DFT results

Task: estimate the BEEF-vdW result for CaInF6 (Fm-3m, no. 225) ((001) plane strained biaxially by +3%).
Answer: calculated energy band gap 0.00 eV

Task: estimate the HSE06 result for Ca3Y (P4/mmm, no. 123).
Answer: calculated energy band gap 0.00 eV

Q: What does HSE06 give for Rh3Ni3Ru2Al8 (P4mm)?
A: The calculated energy band gap is 0.00 eV.

Q: What does LDA+SOC give for Ta2MoWSi2C6 (Cm, no. 8) ((001) plane strained biaxially by +2.4%)?
A: The calculated energy band gap is 0.00 eV.